K<sub>3</sub>In<sub>3</sub>RhO<sub>8</sub> (No. 166) was studied in HSE06, where its calculated minimum direct band gap equals 1.60 eV.

Within HSE06, Rb<sub>2</sub>WClF<sub>6</sub> (No. 1) is found to have a calculated minimum direct band gap of 2.18 eV.

Ag2MnSnBr6 (R-3) was studied in HSE06, where its calculated minimum direct band gap equals 3.44 eV and its calculated band-gap energy (incl. SOC) equals 3.36 eV.

Cs<sub>3</sub>HgCl<sub>5</sub> (No. 140) was studied in r²SCAN+rVV10, where its calculated minimum direct band gap equals 3.11 eV and its calculated band-gap energy (incl. SOC) equals 3.09 eV.

Within HSE06, Hf<sub>2</sub>ON<sub>2</sub> (No. 12) is found to have a calculated minimum direct band gap of 3.40 eV, a calculated band-gap energy (incl. SOC) of 3.11 eV and a calculated lowest direct energy gap with spin–orbit effects of 3.40 eV.

C<sub>12</sub>H<sub>16</sub>N<sub>6</sub>O<sub>10</sub> (No. 2) was studied in HSE06, where its calculated minimum direct band gap equals 4.14 eV and its calculated band-gap energy (incl. SOC) equals 4.05 eV.

Within HSE06, ordered K<sub>0.5</sub>Na<sub>0.5</sub>I (No. 166) is found to have a calculated minimum direct band gap of 4.85 eV, a calculated band-gap energy (incl. SOC) of 4.50 eV and a calculated lowest direct energy gap with spin–orbit effects of 4.50 eV.

Within HSE06, BaCa₂EuSb₂O (I4mm, No. 107) is found to have a calculated minimum direct band gap of 0.76 eV.

C<sub>10</sub>H<sub>13</sub>NO<sub>4</sub> (No. 2) was studied in HSE06, where its calculated minimum direct band gap equals 3.68 eV and its calculated band-gap energy (incl. SOC) equals 3.65 eV.

Within HSE06, Na<sub>2</sub>CoSi<sub>4</sub>O<sub>10</sub> (No. 2) is found to have a calculated minimum direct band gap of 4.53 eV.

K<sub>3</sub>Zn<sub>2</sub>FeF<sub>9</sub> (No. 12) was studied in HSE06, where its calculated minimum direct band gap equals 3.42 eV.

Ba<sub>20</sub>Ru<sub>11</sub>IrO<sub>48</sub> (No. 6) was studied in HSE06, where its calculated minimum direct band gap equals 1.54 eV.